Simulation summary

1. subsurface interstitial O under the Ru/Si-terminated CsCl-type RuSi(110) surface, 1.4 O atoms/nm², most stable site 2.15 to 4.3 Å deep: RPBE on rescaled rev-vdW-DF2 geometries (remark: the same calculation in rev-vdW-DF2 missed its lab check on pure metals) energy change on absorbing O from H2O(g) and releasing H2(g) (negative if energetically favourable) 3.89 eV, ΔE relative to on-surface O 3.69 eV
2. interstitial C atom beneath the Ir(100) surface, 1.7 C atoms/nm², most stable site up to 2.15 Å deep: rev-vdW-DF2 (remark: this method missed its lab check on pure metals; the real surface reconstructs, unlike this one) absorption energy E_abs (C from gaseous CH4 minus 2 H2, negative values exothermic) 3.43 eV, ΔE relative to on-surface C 2.53 eV
3. subsurface interstitial C under the Al/Ni-terminated NiAl(110) surface, 1.4 C atoms/nm², most stable site 2.15 to 4.3 Å deep: r2SCAN+rVV10 on rescaled rev-vdW-DF2 geometries (remark: the same calculation in rev-vdW-DF2 missed its lab check on pure metals; a whole plane shifted sideways, so it may depend on the slab's size) absorption energy E_abs (C from gaseous CH4 minus 2 H2, negative values exothermic) 4.16 eV, ΔE relative to on-surface C 1.98 eV
4. subsurface N interstitial at the Al-terminated θ-CuAl2(001) surface, 1.4 N atoms/nm², most stable site up to 2.15 Å deep: rev-vdW-DF2 (remark: this method missed its lab check on pure metals) solution energy of nitrogen with respect to gaseous NH3 less 3/2 H2 (exothermic negative) 0.13 eV, ΔE relative to on-surface N 0.70 eV
5. interstitial F atom beneath the Rh(111) surface, 1.8 F atoms/nm², most stable site 2.15 to 4.3 Å deep: BEEF-vdW on rescaled rev-vdW-DF2 geometries (remark: the same calculation in rev-vdW-DF2 missed its lab check on pure metals; metastable, as a structure with a displaced host atom lies lower) E_abs of F (gas ref. HF − 0.5 H2, exothermic negative) 5.05 eV, ΔE relative to on-surface F 4.98 eV
6. interstitial O atom beneath the Pd(100) surface, 1.6 O atoms/nm², most stable site 2.15 to 4.3 Å deep: r2SCAN+rVV10 on rescaled rev-vdW-DF2 geometries (remark: the same calculation in rev-vdW-DF2 missed its lab check on pure metals) energy change on absorbing O from H2O(g) and releasing H2(g) (negative if energetically favourable) 2.76 eV, ΔE relative to on-surface O 1.83 eV
7. interstitial H atom beneath the Al(111) surface, 2.0 H atoms/nm², most stable site 2.15 to 4.3 Å deep: BEEF-vdW on rescaled rev-vdW-DF2 geometries (remark: the same calculation in rev-vdW-DF2 missed its lab check on pure metals) ΔE_abs for ½ H2(g) → H(abs) (exothermic negative) 0.78 eV, ΔE relative to on-surface H 0.43 eV
8. subsurface interstitial H under the Si-terminated TaSi2(10-12) surface, 1.0 H atoms/nm², most stable site 2.15 to 4.3 Å deep: r2SCAN+rVV10 on rescaled rev-vdW-DF2 geometries (remark: the same calculation in rev-vdW-DF2 missed its lab check on pure metals) ΔE_abs for ½ H2(g) → H(abs) (exothermic negative) 0.67 eV, ΔE relative to on-surface H 1.08 eV